{"formula": "gas-phase abstraction Ni(acac)2 + Cl → Ni(CH3C(O)CHC(CH2)O)(acac) + HCl", "case": "acac: acetylacetonate", "xc": "ωB97X-D3(BJ)", "remark": "a ground state's spin is unsure", "Hirshfeld partial charge on the Ni atom of the first product [e]": 0.42}
{"formula": "abstraction reaction NiCl₂ + H → NiCl + HCl in the gas phase", "xc": "ωB97X-D3(BJ)", "Hirshfeld partial charge on the Ni atom of the first product [e]": 0.33, "length of the newly formed H–Cl bond in the second product [Å]": 1.28, "Mayer's bond order for the new hydrogen-chlorine bond in the second-listed product": 0.99}
{"formula": "gas-phase abstraction Ni(tmeda)Cl2 + CH3 → Ni(tmeda)Cl + CH3Cl", "case": "tmeda: tetramethylethylenediamine", "xc": "ωB97X-D3(BJ)", "Hirshfeld partial charge on the Ni atom of the first product [e]": -0.02, "length of the newly formed C–Cl bond in the second product [Å]": 1.77, "Mayer's bond order for the new carbon-chlorine bond in the second-listed product": 0.97, "C Hirshfeld charge (product 2) [e]": -0.08}